Formula, Symmetry, Theory, Electronic density of states near the Fermi level (within about 0.4 eV) [states/eV per atom]
TiNi3Zn2, "P-3m1, #164", MN15-L, 0.638